Calculated properties

HISS predicts that Rh10ScZr [C2/m, No. 12] (uniaxial strain ε = -0.75% along [100]) has a calculated band-gap energy of 0.00 eV. hybrid DFT (HSE06) predicts that Bi2EuNa3S6 [C2/m, No. 12] (remark: doubtful) has a calculated band-gap energy of 0.75 eV. HSEsol gives In2Al2PAsSb2 [Fmm2, No. 42] a calculated band-gap energy of 0.91 eV. hybrid DFT (HSE06) gives In2NP [P3m1] (at 1.5 GPa) a calculated band-gap energy of 0.00 eV. vdW-DF2 gives AlFeF5 [Immm, No. 71] a calculated band-gap energy of 0.66 eV. hybrid DFT (HSE06) gives CaZrF6 [Cmme] a calculated band-gap energy of 8.65 eV. hybrid DFT (HSE06) gives HfRhCuAl [F-43m] a calculated band-gap energy of 0.00 eV. HSE12+SOC predicts that SnHfSe2Te2 [C2/m, No. 12] (+1% biaxial strain parallel to (100)) has a calculated band-gap energy of 0.00 eV. DFT (PBEsol) predicts that Cr2Mo6Ti3Zr [R3m, No. 160] (fixed Hf3ZrMo6Cr2 cell) has a calculated band-gap energy of 0.00 eV. WC gives CaSrNCl [R3m, No. 160] a calculated band-gap energy of 2.03 eV. hybrid DFT (HSE06) gives CuAl4InO8 [R3m] a calculated band-gap energy of 2.11 eV. PBE0+SOC predicts that Ga2Na2SeTe3 [C2, No. 5] has a calculated band-gap energy of 2.88 eV.